compound, symmetry, case, theory, lowest Γ-point phonon frequency excluding acoustic modes (imaginary reported as negative) [cm-1]
tetragonal Cr-Mn-Al compound Cr2Mn3Al, P4/mmm, -, DFT-PBEsol, 96.04
tetragonal V-Ru compound V2Ru, P4/mmm, -, DFT-HSE06, 85.18
trigonal Ni-Au-Sn compound Ni3AuSn2, P-3m1, -, PET-OMat-S (machine-learned potential), 56.46
Ga2AlBP4, Amm2, -3% uniaxial strain along [010], r2SCAN+D4, 85.03